Simulation summary

Ca₃GdNiO₆ (R3̄c) by PBE+U → maximum local spin moment 6.840 μ_B
Ba₂TiSnO₆ (P4/mmm), external pressure of 8 GPa by LAK (remark: doubtful) → orientationally averaged effective hole mass (harmonic average) 1.162 m_e